When a surface Mo atom (bonded to 10 Mo, and to O of the adsorbate; 0.1 Å above the adsorbate-free surface's top heavy atom) beside intact adsorbed BuOH on bare Mo(110) surface (0.89 nm⁻² coverage) is calculated with r2SCAN+rVV10, the shortest Mo–Mo bond length is 2.72 angstrom, the longest Mo–Mo bond length is 3.18 angstrom and the length of the Mo-O bond to the adsorbed species is 2.23 angstrom.